At the r²SCAN level, fcc Ir(100) with a F coverage of 7.6 atoms/nm², randomly deposited and annealed (averaged over 2 configurations, surface cell area 118 Å²) (remark: not checked against measurements) shows a share of surface-reflected electrons that conserve k∥ of 0.40 and an electron interband reflection coefficient of 0.43.
At the r²SCAN level, H-adsorbed NiSi(010) surface in the MnP structure, 1 H atom per cell (surface cell area 114 Å²) (remark: not checked against measurements) shows a share of surface-reflected electrons that conserve k∥ of 0.73 and an electron interband reflection coefficient of 0.36.
According to r²SCAN, CsCl-structured IrAl(110) dosed with 7.9 C atoms per nm² at random positions and annealed (averaged over 2 configurations, surface cell area 101 Å²) (remark: not checked against measurements; a wider cell would probably scatter more) has a share of surface-reflected electrons that conserve k∥ of 0.78 and an electron interband reflection coefficient of 0.12.
At the r²SCAN level, hcp Ru(0001) with one surface Ru vacancy per cell (surface cell area 101 Å²) (remark: not checked against measurements) shows a share of surface-reflected electrons that conserve k∥ of 0.56 and an electron interband reflection coefficient of 0.38.